bare Ru(0001) slab, reaction [C5H14NSi]* + Ru(acac)2(CO)2 → acac* + [C5H14NSi]Ru(acac)(CO)2* (Ru(acac)2(CO)2 = bis(acetylacetonato)dicarbonylruthenium) at a full inhibitor layer of (dimethylamino)trimethylsilane (bound by SiMe3(NMe2) → SiC5H14N* + ½ H2; 1.9 per nm²), in-plane cell area 1.57 nm², pressure of the gas 10 Pa; transition-state theory on r2SCAN+rVV10 (remark: not checked against measurements; from a constrained structure, not a true saddle; with estimated vibrations); log10 of the frequency factor for reaction of the adsorbed molecule in s⁻¹ at 250 °C: 13.1; log10 of the first-order rate constant for reaction of the adsorbed species, in s⁻¹, at 250 °C: -33.7
amorphous SiO₂ film surface with an areal OH density of 4.1/nm², reaction Ru(PhEt)(Et-chd) → Ru(PhEt)* + Et-chd (Ru(PhEt)(Et-chd) = (1-ethyl-1,4-cyclohexadiene)(ethylbenzene)ruthenium) at a full inhibitor layer of acetic acid (bound by AcOH + OH* → C2H3O2* + H2O; 3.4 per nm²), in-plane cell area 1.45 nm², pressure of the gas 10 Pa; transition-state theory on r2SCAN+rVV10 (remark: not checked against measurements; from a constrained structure, not a true saddle; one patch of a glass that a learned potential made; the constraint may raise the top; the slab has a lower form; the true top may be higher; with estimated vibrations); log10 of the frequency factor for reaction of the adsorbed molecule in s⁻¹ at 250 °C: 13.1; log10 of the first-order rate constant for reaction of the adsorbed species, in s⁻¹, at 250 °C: -16.9